DFT results

[r²SCAN] TiWSi4 [F222]: modulus of rigidity = 135 GPa, Young's modulus E = 323 GPa
[r²SCAN] PdPtTe2 [P-3m1]: modulus of rigidity = 17 GPa, Young's modulus E = 48 GPa
[r²SCAN] CoGe [Pnma]: modulus of rigidity = 99 GPa, Young's modulus E = 244 GPa
[r²SCAN] LiFeRhSi3 [P-3m1]: modulus of rigidity = 54 GPa, Young's modulus E = 142 GPa